{"formula": "aqueous GeH(SiH₃)(OH)-SiH₃ + NH₂O⁻ reaction (Ge–Si cleavage, SiGe cluster model)", "case": "3 further explicit waters, etchant at 1 mol/L, an alternative to the lowest path found, associative path", "xc": "PBE0-D3(BJ)/SMD//B3LYP-D4", "remark": "this method missed its lab check; rough, as a constrained structure stands in for a saddle; ωB97M-V's barriers for Ge and SiGe are far above those from measured etch rates", "activation free energy at 25 °C (largest rise from the reactants or any earlier minimum) [kJ mol⁻¹]": 90.9}
{"formula": "alpha-quartz SiO₂", "sg": "P3₂21, No. 154", "case": "Sn–Zr complex (SnSi–ZrSi), charge +1, spin 1/2, about C1 symmetry, nucleus: Si with 4 O at 1.60 to 1.61 Å, 3.38 Å from the atom with the most spin", "xc": "r2SCAN on HSE06 geometries", "spin density integrated over the atom's Voronoi cell [electrons]": 0.000}
{"formula": "N on O's site near the interface of amorphous HfO2 on amorphous InGa3Zn2O8", "case": "1.5 Å into the amorphous InGa3Zn2O8 from interface 1, at a site bonded to 2 Ga + 1 Hf", "xc": "HISS", "remark": "one site in one model; the glass itself may hold the carrier; a nearby site is lower; a lower state of another sort isn't counted; includes a wider rearrangement of the stack; not converged with the cell's size; an unsure charge correction; its depth differs with its charge; the same calculation in HSE06 missed its lab check", "(+4/+3) charge transition level above the VBM of amorphous InGa₃Zn₂O₈ [eV]": 2.99}
{"formula": "the reaction Mo(N(CH3)2)* → Mo* + N(CH3)2* on Mo/Si-terminated tetragonal MoSi2(110)", "xc": "harmonic transition-state theory on rev-vdW-DF2", "remark": "this method missed its lab check on barriers", "log10 of the rate constant of the forward reaction in s⁻¹ at 200 °C": 1.7, "log10 of the rate constant of the forward reaction in s⁻¹ at 300 °C": 3.5, "log10 of the rate constant of the forward reaction in s⁻¹ at 400 °C": 4.8, "lg(k_rev/s⁻¹) at 300 °C, site-normalised, unit coverages": 8.6}
{"formula": "zinc blende Ge₀.₅Si₀.₅", "case": "Cr interstitial (Crᵢ), ordered model, charge +1, 5 unpaired electrons, no free-carrier scattering, 1e20 defects/cm³", "xc": "HSE06 (partly with r2SCAN force constants) + T-matrix and Boltzmann transport", "remark": "the same calculation in r2SCAN missed its lab check on dopants that give free carriers; leaves out scattering by the defect's spin or reorientation; the real, disordered material conducts heat much less well", "average defect scattering rate of 0.5 THz phonons from the force-constant difference alone [ns⁻¹]": 0.0017, "average defect scattering rate of 1 THz phonons from the force-constant difference alone [ns⁻¹]": 0.027, "average defect scattering rate of 1.5 THz phonons from the force-constant difference alone [ns⁻¹]": 0.15, "average defect scattering rate of 2 THz phonons from the force-constant difference alone [ns⁻¹]": 0.69, "average defect scattering rate of 3 THz phonons from the force-constant difference alone [ns⁻¹]": 16, "average defect scattering rate of 4 THz phonons from the force-constant difference alone [ns⁻¹]": 27}
{"formula": "adsorbate-free Pt(111)", "case": "band of the antisymmetric Mo-Cl stretch of Cl bonded to Mo (one mode per cell) at the reacting site after the step MoO2Cl2 → MoOCl2* + O*, 1.1 nm² cell", "xc": "GGA-PBEsol", "remark": "such values missed their lab check in r2SCAN+rVV10; the product may have lower forms", "harmonic vibrational frequency [cm-1]": 380}
{"formula": "amorphous indium gallium oxide with an atomic In:Ga ratio of 1:1", "case": "O atom (bonded to 2 In and 1 Ga; 3.27 Å from the defect) at an O vacancy (charge 0; the missing O was bonded to 1 In and 2 Ga; nearest metals In at 1.5 Å, Ga at 1.8 Å, Ga at 2.5 Å, Ga at 3.0 Å and Ga at 3.6 Å)", "xc": "r²SCAN", "remark": "not checked against measurements; a learned potential made the glass; with the core hole its sign may differ", "initial-state O 1s binding energy relative to the average for oxygen in the defect-free film [eV]": -0.13, "initial-state oxygen 1s core-electron binding energy minus that of the same atom without the defect [eV]": 0.08}
{"formula": "bare Mo(110)", "case": "band of the symmetric W-F stretch of F bonded to Mo and W (one mode per cell) at the reacting site before the step WF4* → WF3* + F* (earlier: WF6 dissociates at its bond to F, then the fragment gives F to the face), 1.1 nm² cell", "xc": "rev-vdW-DF2", "remark": "not checked against measurements", "IR intensity per cell with the field normal to the surface [km/mol]": 13}
{"formula": "amorphous In-Ga-Zn oxide (In:Ga:Zn = 4:1:1)", "case": "O atom (bonded to 4 In; 3.30 Å from the defect) at an O vacancy (charge +2; the missing O was bonded to 3 In and 2 Zn; nearest metals In at 2.3 Å, Zn at 2.5 Å, In at 2.5 Å, Zn at 2.5 Å and In at 2.6 Å)", "xc": "r²SCAN", "remark": "such values missed their lab check; a learned potential made the glass; includes a lasting rearrangement of the glass", "¹⁷O quadrupole coupling C_Q (eQV_zz/h) [MHz]": -2.15, "electric-field-gradient (EFG) asymmetry η": 0.87}
{"formula": "near-interface Ge dangling bond backed by three Ge, SiO₂ on Ge(001)", "case": "0.7 Å into the Ge from interface 1, total charge 0, reaction: Ge• + HCl → Ge-Cl + H", "xc": "HSE", "remark": "one path at one site in one model; an end point may not be fully relaxed; not checked against measurements", "total-energy change from separated reactants to separated products [eV]": 1.62}
{"formula": "initially clean rutile GeO₂(110) with 2.8 O atoms per nm² each replaced by 2 F atoms", "case": "reaction O(surface) + 2 HF(g) → 2 F(surface) + H2O(g), 1.07 nm² cell", "xc": "HSE06//r2SCAN+rVV10", "remark": "not checked against measurements; sensitive to the slab's thickness", "cumulative average reaction energy up to this coverage, starting from zero [eV]": -1.30, "mean ΔE_rxn from 1.9 nm⁻² up to this coverage [eV]": -1.12}
{"formula": "reaction Rh(EtCp)(cod)* → Rh(cod)* + (EtCp)* on Rh(111) precovered with 5.7 CO per nm²", "case": "1.57 nm² cell, cod: 1,5-cyclooctadiene", "xc": "RPBE//rev-vdW-DF2", "remark": "any barrier to entering the layer is left out; the saddle is mainly another motion than the bond's breaking", "saddle-point energy with respect to the gaseous reactant [eV]": 0.23}